An O atom (in a molecule with no bond to the surface; bonded to C; accepting 2 H bonds from O) of intact adsorbed tBuCOOH on amorphous SiO2 bearing 4.1 OH groups per square nanometer (coverage 0.69 per nm²) was studied in PBEsol ΔSCF on r2SCAN+rVV10 geometries (remark: its lab check passed, but had no case like this; one small patch, and a learned potential made the glass; the surface is metastable, as it has a lower form), where its O 1s core-electron binding energy (CEBE) from the adsorbate-free substrate's vacuum level on a scale anchored to one measured line equals 538.14 eV and its O 1s BE shift from the substrate signal equals -0.02 eV.